Boltzmann equation in r²SCAN gives chalcopyrite LiAlTe₂ a fractional contribution of intermode tunnelling to κph at T = 300 K from the phonon Boltzmann equation in r2SCAN of 1.32 %, a max/min LTC anisotropy at 300 K (DFT-r2SCAN + BTE) of 1.34, a lattice thermal conductivity along the least conductive direction at 300 K (BTE, r2SCAN) of 6.39 W/(m K), a ⟨Γ/ω⟩ (phonon BTE, r2SCAN, 300 K) of 1.13 % and an average lattice thermal conductivity at 300 K from the Boltzmann transport equation with r2SCAN of 7.12 W/(m K). r²SCAN predicts that As1 O5 Sb1 (P2₁2₁2₁, orthorhombic) has a max. principal κL (300 K, BTE, r2SCAN) of 9.26 W/(m K). Meep, on r²SCAN with the gap of HSE06 gives Sr2RuTaO6 (P21/c) a wire-grid polarizer extinction ratio at 365 nm of 0.1 dB and a transmission of the wire grid at 365 nm of 96 %. r²SCAN gives a (113) slab of Fe9 Ge2 Zn1 (P4/mmm, tetragonal) a specific surface energy of 1.90 J/m2. Boltzmann equation in r²SCAN, with Sb's mass set to 31 gives Ca2 O1 Sb2 Sr2 (I4/mmm, tetragonal) (temperature: 300, mass of: Sb, mass: 31.0) an off-diagonal share of the phonon thermal conductivity at 300 K from r2SCAN Boltzmann transport with one atomic species assigned a different mass of 4.25 %, a four-phonon contribution to the total scattering rate of heat-carrying phonons at 300 K with one element's mass modified (BTE, r2SCAN) of 13.3 %, a phonon MFP at 50% κL accumulation at 300 K from the r2SCAN BTE with the atomic mass of one element modified of 62.4 nm, a κph,a (300 K, r2SCAN BTE, modified mass for one atomic species) of 4.29 W/(m K), a b-direction κph at 300 K from the Peierls–Boltzmann equation at the r²SCAN level, with one element assigned a different atomic mass of 4.29 W/(m K) and a κph ∥ c (300 K, phonon BTE, DFT-r2SCAN, modified mass for one element) of 2.47 W/(m K). HSE06 predicts that Hg1 K2 Se2 (I4/mmm, tetragonal) has a computed minimum direct band gap of 2.62 eV, a computed Eg^SOC of 2.36 eV, a density of 3.73 g/cm3 and a formation energy with respect to competing phases of -48 meV/atom. r²SCAN gives a (011̄2) slab of Cu2 Zn1 (P3̄m1, trigonal) an E_vac − EF of 4.54 eV. r²SCAN gives Hf6 Ni1 Sn2 (P6̄2m, hexagonal) a ΔEf of -0.41 eV/atom.